First-principles data

monoclinic TiV2NbO8 (space group Pm) (under +2.25% shear between [010] and [100]) was studied in PBE, where its density of states within about 0.4 eV of the Fermi level equals 0.306 states/eV per atom, its spin polarisation near the Fermi level equals 60.32 %, its largest spin moment on one atom equals 1.297 μB, its energy relative to the unstrained cell equals 0.464 meV/atom and its shear stress equals 0.493 GPa.
Within r²SCAN, fluorite-type MgF2 is found to have a static permittivity of 9.6. In experiments on MgF2 (phase not stated), the static permittivity is 5.5 (radar frequency).
monoclinic Sc4InN5 (space group C2/m) (+1% uniaxial strain parallel to [100]) was studied in PBEsol, where its longest distance from Sc to its first shell of neighbours equals 2.268 Å and its mean transverse strain equals -0.198 %.
SMoO6 (space group P4212) was studied in LDA, where its hole mass (harmonic mean over directions) equals 0.441 m_e.
Within HSE06+D3(BJ), a 2D sheet of PbSnI6 (in-plane strain: +2.4%, biaxial) is found to have a calculated smallest direct gap of 1.857 eV.
Within PBE, tetragonal Ca2CoAg (space group P4/mmm) (remark: doubtful: the run may have ended in a false, metastable or unconverged electronic or spin state) is found to have a density of states within about 0.2 eV of the Fermi level of 0.667 states/eV per atom, a mean Fermi velocity of 3.036 10⁵ m/s and a largest spin moment on one atom of 0.000 μB.
Within PBE+U, orthorhombic RbV3TaO9 (space group Pmn2_1) is found to have a volume of 13.3 Å³ per atom.
Within PBEsol, monoclinic Ge5SnSiC5 (space group Pm) (-1% uniaxial strain parallel to [010]) is found to have a density of states within about 0.4 eV of the Fermi level of 0.142 states/eV per atom, an energy relative to the unstrained cell of 1.236 meV/atom and a uniaxial stress, positive in tension of -2.711 GPa.
Pb4SiIBr3 (space group P-43m) was studied in PBE (remark: doubtful: it includes the strain energy of another functional's geometry), where its energy of formation equals -0.10 eV per atom.
FePtNi2 (space group Pmmm) (+1.6% biaxial strain in the (001) plane) was studied in PBEsol, where its net moment equals 1.08 μB per atom.
Within PBEsol, Ga3Al3As5Sb (space group P3m1) (-2% biaxial strain in the (0001) plane) is found to have a volume of 23.0 Å³ per atom.
Within PBE, orthorhombic AgAuSe (space group Cmme) is found to have a calculated band gap of 1.42 eV.
Within PBE, fcc Fe (space group Fm-3m) (remark: not the ground state; doubtful) is found to have a density of 8.671 g/cm³ and a mean distance to the nearest neighbour of 2.473 Å. In the lab, it shows a density of 7.65 g/cm³ (γ, fcc, high-temperature phase).
Within LDA, Ga2Al2SiO8 (space group Cm) (-0.75% biaxial strain in the (001) plane) is found to have a mean electron mass of 0.38 electron masses.
Gd3Zn2Si3 (space group Cmcm) was studied in PBE+U, where its net moment equals 2.83 μB per atom.
trigonal MgZn3O4 (space group P3m1) (biaxial ε_∥ = -2%, (0001) plane) was studied in r²SCAN, where its hole mass (harmonic mean over directions) equals 0.795 m_e, its energy relative to the unstrained cell equals 6.806 meV/atom and its mean in-plane stress, positive in tension equals -4.629 GPa.
Within PBEsol, hexagonal MoW2N3 (space group P-62c) is found to have a lattice constant a of 4.931 Å, a lattice constant c of 5.721 Å and a density of 13.94 g/cm³.
Within PBEsol, monoclinic Ni3Sn2Bi2 (space group C2/m) (biaxial ε_∥ = -1.5%, (001) plane) is found to have a lattice constant a of 12.23 Å, a lattice constant b of 4.024 Å, a lattice constant c of 5.513 Å, a density of 10.57 g/cm³, a mean distance to the nearest neighbour of 2.605 Å and a shortest distance from Sn to its first shell of neighbours of 2.623 Å.
Within PBE0@PBE, a 2D sheet of As2Se3 (uniaxial strain ε_yy = +1.2%, y in-plane and ⊥ shortest lattice vector) is found to have a calculated smallest direct gap of 1.952 eV.
orthorhombic TiWO5 (space group Amm2) (+1.6% uniaxial strain parallel to [010]) was studied in PBE, where its calculated band gap equals 0.00 eV.
Within r²SCAN, rhombohedral InSbNi2O6 (space group R3) is found to have a net moment of 0.00 μB per atom.
Within LAK, cubic La2FeSnS6 (space group Fm-3m) is found to have a net moment of 0.40 μB per atom.
Within LDA, trigonal Ge5Si (space group P-3m1) (remark: without LO-TO splitting) is found to have a top optical phonon of 388 cm⁻¹.
tetragonal CsReSe4 (space group I4_1/amd) was studied in PBE (remark: doubtful), where its mean electronic relative permittivity equals 6.492 and its long-wavelength refractive index (mean over directions) equals 2.548.